{"compound": "dissociative (e,2e) reaction of gas-phase TaF3Cl2 leading to neutral TaF3Cl and the Cl⁺ ion", "method": "B2GP-PLYP-D3(BJ)//ωB97X-D3(BJ)", "remark": "not checked against measurements", "minimum energy thermochemically required for the reaction at 0 K [eV]": 17.11}
{"compound": "amorphous InGaZnO4", "system": "O atom (bonded to 2 In, 1 Ga and 1 Zn; 3.86 Å from the defect) at interstitial H (charge -1; as a hydroxyl; nearest metals Zn at 2.4 Å, Zn at 2.5 Å, In at 2.6 Å, Zn at 3.0 Å and Ga at 3.4 Å)", "method": "HSE06 on r2SCAN geometries", "remark": "such values missed their lab check; a learned potential made the glass; metals trap two of the electrons, and in HSE06 such forms are almost never as stable as charge +1", "electric quadrupole coupling constant C_Q of the O-17 nucleus [MHz]": -2.10}
{"compound": "O-adsorbed TiN(100) (θ = 2.8 O/nm², initially adsorbate-free surface)", "system": "removal of one surface atom as TiO(g), 0.71 nm² cell", "method": "r2SCAN+rVV10", "remark": "not checked against measurements; a rebuilt layer, which a real surface needn't reach; an upper bound", "lowest removal energy found among the sites, with any ligands supplied by the surface [eV]": 7.02}
{"compound": "HfO2 (amorphous) contacted on both sides by TiN(001)", "system": "O atom (bonded to 4 Hf at 2.04 to 2.83 Å; 2.6 Å from the defect's centre; 4.5 Å into the amorphous HfO2 from the electrode's outer plane) at an O vacancy (4.3 Å into the amorphous HfO2 from the electrode's outer plane) in a stack", "method": "LAK ΔSCF on r2SCAN geometries", "remark": "atoms' shifts narrowly missed their lab check; one small model of the interface; the stack has a lower, rebuilt form; the oxide's binding energies are probably too high", "oxygen 1s photoelectron binding energy E_b below the Fermi level, calibrated to one experimental reference line [eV]": 531.23}
{"compound": "reaction Ni(acac)2* + H* → Ni(acac)* + Hacac* on Al/Ni-terminated NiAl(110)", "system": "Hacac: acetylacetone (enol), acac: acetylacetonate", "method": "optB88-vdW//rev-vdW-DF2", "remark": "the same calculation in rev-vdW-DF2 missed its lab check; only an estimate, as no saddle converged", "E_a relative to separately adsorbed reactants [eV]": 0.83}
{"compound": "zinc-blende InP", "space_group": "F-43m", "system": "vacancy of In, charge -1, spin 1, about C2v symmetry, nucleus: P with 4 In at 2.56 to 2.57 Å, 4.09 Å from the atom with the most spin, mean of 4 alike", "method": "DD-PBE0 on HSE06 geometries", "remark": "a lower, rearranged state exists; the ground state is unsure; the isotropic part lacks core polarization", "³¹P isotropic hyperfine interaction a_iso [MHz]": 13.7, "axial hyperfine parameter b of phosphorus-31 (with A∥ = a + 2b) [MHz]": 8.35}
{"compound": "aqueous [Co(NO3)(H2O)5]²⁺", "system": "octahedral, singlet, ligand bound by 1 O; ligand, in any protonation state: nitrate", "method": "B3LYP-D4/C-PCM with 12 explicit outer waters", "avg. d(Co–O_ligand) [angstrom]": 1.931, "mean Co–O(aqua) distance [angstrom]": 1.915, "number of solute–H···OH₂ hydrogen bonds to the outer waters": 9, "H-bond count with outer waters (solute as acceptor)": 1}
{"compound": "gas-phase reaction MnCp(C2Me2)(CO)2 → MnCp(C2Me2)(CO) + CO", "system": "C2Me2: 2-butyne", "method": "a collision-limit estimate on ωB97M-V//PBE0-D3(BJ)", "remark": "not checked against measurements; unsure, as CCSD(T) disagrees; a ground state's spin is unsure", "upper-limit estimate of log10(k_∞ / s⁻¹) at T = 200 °C": 7.9, "upper-limit estimate of log10(k_∞ / s⁻¹) at T = 300 °C": 9.9, "upper-limit estimate of log10(k_∞ / s⁻¹) at T = 400 °C": 11.3}
{"compound": "slab model of the monoclinic ZrO2 (110) surface (P21/c, free-standing, 8 cation layers)", "system": "with 1 NH3 taken up on each face per 39 Å² cell", "method": "r2SCAN+rVV10", "remark": "not checked against measurements", "average M–NH3 bond length for surface NH3 coordinated to 1 cation [angstrom]": 2.37, "mean net Bader charge of NH3 attached to 1 cation at the surface [e]": 0.05, "average surface M–O_2c bond length [angstrom]": 2.02, "mean Bader charge q_B of μ_2-O at the surface [e]": -1.28, "average surface M–O_3c bond length [angstrom]": 2.12, "mean Bader charge q_B of μ_3-O at the surface [e]": -1.32}
{"compound": "the aqueous conversion of [Cd(OH)3(H2O)]⁻ (distorted tetrahedral, singlet) to [Cd(OH)3]⁻ (trigonal planar, singlet)", "system": "balanced by liquid water", "method": "LC-ωPBE-D3(BJ)/SMD//B3LYP-D4 with no outer waters", "remark": "not checked against measurements", "ΔG⦵ at 25 °C [kJ mol⁻¹]": -1.0}
{"compound": "methylated a-SiO2 slab modeling SiOCH, bearing 2.8 Si-CH3 groups and 1.4 OH groups per nm²", "system": "reaction O-H* + Ru(EtCp)2 → O-Ru(EtCp)* + EtCpH (Ru(EtCp)2 = bis(ethylcyclopentadienyl)ruthenium) at a full inhibitor layer of (tert-butyl)(dimethylamino)dimethylsilane (bound by SiMe2(tBu)(NMe2) + H* → SiC6H15* + C2H7N; 0.7 per nm²), 1.45 nm² cell, gas at 10 Pa", "method": "transition-state theory on rev-vdW-DF2//r2SCAN+rVV10", "remark": "not checked against measurements; one patch of a glass that a learned potential made; the slab may have a lower form; with estimated vibrations", "Arrhenius activation energy at 250 °C, relative to the adsorbed state [eV]": 2.46, "log10 of the rate constant from the adsorbed state in s⁻¹ at 250 °C": -10.5, "log10 of the backward rate constant (s⁻¹) at 250 °C": 7.3, "Arrhenius desorption energy E_des of the gaseous product, T = 250 °C [eV]": 1.32, "log10 of the first-order rate constant for desorption of the gaseous product in s⁻¹ at 250 °C": 6.5, "log10 of the reactive uptake coefficient at 250 °C": -23.5}
{"compound": "electron-attachment-induced cleavage of vapor-phase SiHClI into neutral SiClI and the atomic hydrogen anion", "method": "r2SCAN-D4//ωB97X-D3(BJ)", "remark": "not checked against measurements", "minimum energy thermochemically required for the reaction at 0 K [eV]": 1.57}
{"compound": "polar orthorhombic (Pca21) HfO2 with Ba on 3.12% of the cation sites and compensating vacancies on 1.56% of the O sites", "system": "(111) film at +3% biaxial strain, one quasi-random Hf31BaO63 cell, single domain, axis 1 the long one and 3 along the polarization as counted from fluorite", "method": "GGA-PBEsol", "remark": "not checked against measurements", "piezoelectric modulus e31 [C/m2]": -4.46, "piezoelectric modulus e32 [C/m2]": -2.56, "piezoelectric modulus e15 [C/m2]": -0.77, "piezoelectric modulus e24 [C/m2]": 0.36}
{"compound": "β-phase Si3N4 (0001) surface with areal densities of 6.0 NH2/nm² and 6.0 NH/nm²", "system": "band of the symmetric N-H stretch of hydrogen-bonded NH2 bonded to Si (one mode per cell) at the reacting site after the step N-H* + MoF6 → N-MoF5* + HF, 1.5 nm² cell", "method": "rev-vdW-DF2", "remark": "the product may have lower forms", "mean bond length ⟨r⟩ of the stretching bonds [angstrom]": 1.023}
{"compound": "gas-phase dissociative electron attachment e⁻ + Rh(hfac) → Rh + hfac⁻", "system": "hfac: hexafluoroacetylacetonato", "method": "r2SCAN-D4//ωB97X-D3(BJ)", "remark": "not checked against measurements; a ground state's spin is unsure; an atom's spin-orbit lowering may be too small", "minimum energy thermochemically required for the reaction at 0 K [eV]": -0.25}
{"compound": "the reaction BH2OC(CH3)(CHC(CH3)(O))* → acac* + BH2* on Rh(111)", "system": "acac: acetylacetonate", "method": "RPBE//rev-vdW-DF2", "remark": "not checked against measurements", "reaction energy for separately adsorbed reactants and products [eV]": -0.02}
{"compound": "(0001) face of AlN with three quarters of its outermost aluminum atoms bound to NH2 and the remainder to NH3", "system": "O atom (bonded to C and Al; accepting 2 H bonds from N) of intact adsorbed AlMe2(OiPr), coverage 1.00 per nm²", "method": "HSE06 ΔSCF on r2SCAN+rVV10 geometries", "remark": "its lab check passed, but had no case like this; the slab has an unscreened polarization field; the slab's own field lowers the top's lines by roughly 0.55 eV against the substrate's", "O 1s binding energy (referenced to the vacuum level of the adsorbate-free surface, calibrated to one measured line) [eV]": 534.79}
{"compound": "gaseous MoF4", "method": "PBE0-D3(BJ)//ωB97X-D3(BJ)", "remark": "the singlet is spin-contaminated, so the true gap may be twice this", "E(singlet) − E(triplet) [kJ mol⁻¹]": 41.0}
{"compound": "hydroxylated (-111)-oriented monoclinic HfO2 surface with 2.3 × 10¹⁴ terminal and 2.3 × 10¹⁴ bridging OH per cm²", "system": "band of the skeletal bend at Mo bonded to five C and O (mixed with the skeletal bend at O bonded to C and Hf; the highest in wavenumber of 3 such; one mode per cell) at the reacting site after the step Mo(CO)6 → Mo(CO)5* + CO, 1.3 nm² cell", "method": "rev-vdW-DF2", "remark": "not checked against measurements; the product may have lower forms", "I_IR per cell (E ⊥ surface) [km/mol]": 37}
{"compound": "an isolated pair of neutral He and Sr atoms", "system": "lowest electronic state found, classical scattering by the repulsive part of the potential, by centre-of-mass energy", "method": "scalar-relativistic LDA", "remark": "not checked against measurements", "σ_m at 100 eV [Å²]": 1.69, "σ_m at 300 eV [Å²]": 0.806, "σ_m at 1000 eV [Å²]": 0.298, "σ_m at 3000 eV [Å²]": 0.103}
{"compound": "one Ru atom on free-standing monolayer 1T-HfS2 with one S vacancy in the upper face", "method": "HSE06+rVV10 on r2SCAN+rVV10 geometries", "remark": "not checked against measurements; assumes that the spin changes freely", "crossing barrier from the upper face to the lower face, with the landed adatom as initial state [eV]": 1.70, "E_a for penetration of the sheet from below, from the landing site [eV]": 2.15}
{"compound": "gas-phase reaction Al(iPr-amd)(C2H5)2 → Al(iPr-amd)(C2H5) + C2H5", "system": "iPr-amd: N,N'-diisopropylacetamidinate", "method": "PBE0-D3(BJ)", "remark": "not checked against measurements", "enthalpy of reaction at 298 K [kJ mol⁻¹]": 319.6, "ΔrS at 298 K, 1 bar [J/(mol K)]": 192}
{"compound": "H2S on fluorinated α-Al2O3(0001), terminal F density 5.1 nm⁻², bridging F density 5.1 nm⁻²", "system": "coverage 0.73 per nm², intact", "method": "r2SCAN+rVV10", "remark": "not checked against measurements", "adsorption energy E_ads (negative = exothermic) [eV]": -0.69}
{"compound": "layered hexagonal (held flat) Ga0.75Sc0.25N with In on 8.33% of the cation sites", "system": "stress-free, one quasi-random Ga32Sc12In4N48 cell", "method": "r²SCAN", "remark": "not checked against measurements", "unit-cell parameter a [angstrom]": 3.451, "cell length c [angstrom]": 4.633}